DFT results

r2SCAN run on tetragonal As₄Be₂GeSi (101) surface [I4̄] finished: γ_surf = 1.01 J/m^2
r2SCAN run on CuAl2TaN4 [P-3m1], (0001) surface (remark: may be polar) finished: γ_surf = 1.95 J/m^2